DFT results

Q: What does LDA give for Li2GeSe2Te (Imm2) (-1.5% biaxial strain in the (001) plane)?
A: The computed min. direct gap is 1.118 eV.

Q: What does PBEsol give for MgAs$_2$O$_6$ (P$\bar{3}$1m, No. 162)?
A: The second-order elastic constant C$_{33}$ is 182.5 GPa, the second-order elastic constant C$_{44}$ is 56.51 GPa, the Poisson's ratio ν$_H$ in the Hill approximation is 0.257, the longitudinal sound velocity v$_l$ (polycrystalline) is 7.114 km s⁻¹, the S-wave velocity of the polycrystalline material is 4.071 km s⁻¹ and the Debye temperature from elastic constants is 623.8 K.

Q: What does LDA+SOC give for the Ni-Cu-Sn compound Ni$_2$CuSn (I4/mmm, No. 139) ((001)-plane biaxial strain: -1%)?
A: The computed band gap is 0.00 eV.

Q: What does WC give for B$_4$AlSb$_3$As$_2$ (Imm2, No. 44) (remark: doubtful: it includes the strain energy of another functional's geometry)?
A: The ΔH$_f$ is 0.28 eV per atom.

Q: What does HSE06 give for the Zr-Cu-Al compound ZrCuAl$_2$ (Cmcm, No. 63) (remark: doubtful: it includes the strain energy of another functional's geometry)?
A: The ΔH$_f$ is -0.43 eV per atom.

Task: estimate the HISS+SOC result for the potassium telluride KTe (Pbam, No. 55).
Answer: computed min. direct gap 1.789 eV

Q: What does AM05 give for ordered Rb$_{0.5}$K$_{1.5}$N$_2$F (Cm, No. 8) (5 GPa)?
A: The near-Fermi-level density of states (DOS, window half-width ≈ 0.2 eV) is 0.412 states/eV per atom.

Q: What does PBEsol give for the Ca-La-Cu compound CaLaCu (Cmcm, No. 63) (in the CaLaNi lattice) (remark: without LO-TO splitting)?
A: The ω$_{max}$(Γ) is 173 cm-1.

Q: What does LDA give for the lanthanum palladium lead silicide LaPdPb$_2$Si (I4mm, No. 107)?
A: The average volume per atom is 23.3 Å^3/atom.

Task: estimate the r2SCAN result for Ge$_5$C (P2$_1$, No. 4) (+1.5% uniaxial strain parallel to [010]).
Answer: average volume per atom 17.3 Å^3/atom

Task: estimate the optB88-vdW result for the calcium tin oxide Ca$_2$Sn$_3$O$_8$ (C2/m, No. 12) (+2% uniaxial strain parallel to [010]).
Answer: computed band gap 2.20 eV

Task: estimate the LDA result for In$_2$AlNSb$_2$ (I$\bar{4}$m2, No. 119).
Answer: near-Fermi-level density of states (DOS, window half-width ≈ 0.2 eV) 0.276 states/eV per atom

Task: estimate the PET-OMAD-S (machine-learned potential) result for the strontium tin sulfide SrSn$_4$S$_5$ (Immm, No. 71).
Answer: highest Γ-point phonon frequency of the simulation cell 244.8 cm-1

Task: estimate the LAK result for γ′-TaCo$_3$ ((111) biaxial strain, ε$_∥$ = +2.4%, ε$_⊥$ = 0).
Answer: near-Fermi-level density of states (DOS, window half-width ≈ 0.2 eV) 0.675 states/eV per atom, avg. Fermi velocity v$_F$ 2.707 10⁵ m/s, E(ε) − E(0) 25.23 meV/atom and direction-averaged in-plane stress σ$_{ip}$ (positive for tension) 13.02 GPa

Q: What does PBEsol+DMFT give for the niobium sulfide NbS (P$\bar{6}$m2, No. 187) ((10$\bar{1}$0)-plane biaxial strain: -1%)?
A: The computed band gap is 0.00 eV.

Task: estimate the r2SCAN result for Sc$_2$SbTe (P$\bar{6}$m2, No. 187).
Answer: ΔH$_f$ -1.29 eV per atom

Q: What does WC give for Bi1 Li2 Rb1 (No. 160)?
A: The near-Fermi-level density of states (DOS, window half-width ≈ 0.2 eV) is 0.048 states/eV per atom.

Q: What does r2SCAN give for Cs2Ag2SeTe (P4mm)?
A: The average volume per atom is 33.4 Å^3/atom.

Task: estimate the MACE-MPA-0 (machine-learned potential) result for Ba$_4$GeP (P4/mmm, No. 123) ([110], [001] shear strain component = +3.6%) (remark: without LO-TO splitting).
Answer: ω$_{max}$(Γ) 150 cm-1

Task: estimate the PBEsol result for TiVIr2O8 (Immm).
Answer: near-Fermi-level density of states (DOS, window half-width ≈ 0.4 eV) 0.424 states/eV per atom, electron spin polarization in an energy window around E$_F$ 17.55 %, Hill-averaged shear modulus G$_H$ 98.37 GPa, isotropic Young's modulus in the Voigt–Reuss–Hill (VRH) scheme 263.1 GPa, maximum site-projected spin moment 0.426 Bohr magnetons and Poisson's ratio ν$_H$ in the Hill approximation 0.337

Task: estimate the HSE06 result for BaSr$_3$AsSbBr$_2$ (Pm, No. 6).
Answer: computed band gap 1.75 eV

Task: estimate the r2SCAN result for Al$_4$NP$_3$ (Amm2, No. 38) ((001)-plane biaxial strain: +0.75%).
Answer: E(ε) − E(0) 0.894 meV/atom and direction-averaged in-plane stress σ$_{ip}$ (positive for tension) 1.095 GPa

Q: What does r²SCAN+D3(BJ) give for NaAg2ScCl6 (R-3) (+1% uniaxial strain along [1-100])?
A: The computed min. direct gap is 3.422 eV.

Task: estimate the SevenNet-l3i5 (machine-learned potential) result for Cd8S2Te5Se (P1).
Answer: S-wave velocity of the polycrystalline material 1.536 km s⁻¹ and Debye temperature from elastic constants 160.7 K

Task: estimate the MS-PBEl result for the vanadium platinum nitride V$_3$PtN (Pmmm, No. 47).
Answer: near-Fermi-level density of states (DOS, window half-width ≈ 0.2 eV) 0.784 states/eV per atom

Task: estimate the SevenNet-0 (machine-learned potential) result for Ta2NbSb (Ama2) (remark: without LO-TO splitting).
Answer: ω$_{max}$(Γ) 186 cm-1

Q: What does r²SCAN+D3(BJ)-ATM give for ordered Ba$_{0.5}$Sr$_{0.5}$La$_2$CdO$_5$ (I422, No. 97)?
A: The average volume per atom is 16.0 Å^3/atom.

Task: estimate the r²SCAN+D3(BJ) result for ordered Na$_{0.5}$Li$_{0.5}$CaAs$_{0.5}$P$_{0.5}$ (Pm, No. 6) (2/2 superlattice).
Answer: mean clamped-ion dielectric constant 5.644 and long-wavelength index of refraction (isotropic average) 2.376

Task: estimate the PBEsol result for Ag$_2$CdSiS$_4$ (I$\bar{4}$2m, No. 121).
Answer: lowest ω$_{opt}$(Γ) (< 0 if imaginary) 36.95 cm-1

Task: estimate the r2SCAN result for the Hf-Pt compound HfPt$_4$ (I4/m, No. 87).
Answer: lowest ω$_{opt}$(Γ) (< 0 if imaginary) 94.06 cm-1

Q: What does LDA give for the Mn-Co-In-Ga compound MnCo$_4$InGa$_2$ (Pmmm, No. 47) (remark: doubtful: it includes the strain energy of another functional's geometry)?
A: The ΔH$_f$ is -0.09 eV per atom.

Q: What does PBEsol give for the chromium molybdenum osmium silicide CrMo$_2$Os$_6$Si$_3$ (Immm, No. 71) (in the CrMo$_2$Fe$_6$Si$_3$ lattice)?
A: The near-Fermi-level density of states (DOS, window half-width ≈ 0.4 eV) is 0.604 states/eV per atom, the electron spin polarization in an energy window around E$_F$ is 10.20 % and the maximum site-projected spin moment is 1.437 Bohr magnetons.